First-principles data

1. Fe₃Ni₂ (0001) (space group R3̄m, #166), film thickness 8.1 Å: DFT-PBEsol avg. NN distance r_NN 2.310 Å, slab thickness between the outermost nuclei 7.000 Å, minimum atomic pair distance r_min 2.283 Å
2. WMoSe₄ (space group Pmma, #51), 2D form, number of layers: 2: PBE+D3(BJ) ionization energy 5.00 eV